With PBEsol, we obtain for PbCd4S3Se2 (space group I4mm) an enthalpy of formation of -0.47 eV per atom.
Calculations on Cu2Au2In3Sn (space group Pmm2) with LDA (remark: doubtful: it includes the strain energy of another functional's geometry) yield an enthalpy of formation of -0.05 eV per atom.